r²SCAN run on LiInSe2 (space group I41/amd, tetragonal) finished: shear modulus G = 30 GPa, E = 73 GPa
r2SCAN+U+rVV10 run on NiMo3F20 (space group P-1, triclinic) finished: shear modulus G = 12 GPa, E = 29 GPa
GGA-PBEsol run on SnPBr (space group P41) finished: shear modulus G = 11 GPa, E = 29 GPa
r²SCAN run on Pd4ZnAlI (space group P4/mmm, tetragonal) finished: shear modulus G = 23 GPa, E = 62 GPa
r²SCAN run on MnGa3O6 (space group P-1) finished: shear modulus G = 68 GPa, E = 180 GPa
GGA-PBEsol run on Rh2InGe2 (space group P-3m1) finished: shear modulus G = 45 GPa, E = 121 GPa
r²SCAN run on Sr7In (space group Cmcm, orthorhombic) finished: shear modulus G = 8 GPa, E = 21 GPa
r²SCAN run on Ni3SnSb (space group P-6m2, hexagonal) finished: shear modulus G = 49 GPa, E = 133 GPa
r2SCAN+rVV10 run on Li3TlF6 (space group P21/c, monoclinic) finished: shear modulus G = 23 GPa, E = 61 GPa
r²SCAN run on BiRuSe (space group P21/c, monoclinic) finished: shear modulus G = 74 GPa, E = 184 GPa
r2SCAN+rVV10 run on PbBi8Sc7Te24 (space group R3m, rhombohedral) finished: shear modulus G = 16 GPa, E = 41 GPa
r²SCAN run on NiPdIn2 (space group Fm-3m, cubic) finished: shear modulus G = 36 GPa, E = 98 GPa
r²SCAN run on CsRbSn2P2 (space group P21/m, monoclinic) finished: shear modulus G = 12 GPa, E = 30 GPa
r2SCAN+rVV10 run on Cd3BeTe4 (space group Pmn21, orthorhombic) finished: shear modulus G = 18 GPa, E = 47 GPa
r²SCAN run on LiMg3AlTe5 (space group C222, orthorhombic) finished: shear modulus G = 14 GPa, E = 37 GPa
r²SCAN run on ZrNiSi (space group F-43m) finished: shear modulus G = 91 GPa, E = 228 GPa
r²SCAN run on ZrWSi (space group Pnma, orthorhombic) finished: shear modulus G = 115 GPa, E = 288 GPa
r2SCAN+rVV10 run on Ac3TlO (space group Pm-3m, cubic) finished: shear modulus G = 31.5 GPa, E = 80.5 GPa
r2SCAN+rVV10 run on CuHgAlTe3 (space group C222) finished: shear modulus G = 20 GPa, E = 54 GPa
r²SCAN run on ZrTaSi2PS (space group P21/m, monoclinic) finished: shear modulus G = 88 GPa, E = 218 GPa
r2SCAN+rVV10 run on CaCuF4 (space group I4/mcm, tetragonal) finished: shear modulus G = 39 GPa, E = 103 GPa
r²SCAN run on Cs2InCrF6 (space group Fm-3m, cubic) finished: shear modulus G = 15 GPa, E = 40 GPa
r²SCAN run on ThPd3 (space group P63/mmc, hexagonal) finished: shear modulus G = 42 GPa, E = 115 GPa
r²SCAN run on Sc2CuAl (space group Fm-3m, cubic) finished: shear modulus G = 44 GPa, E = 114 GPa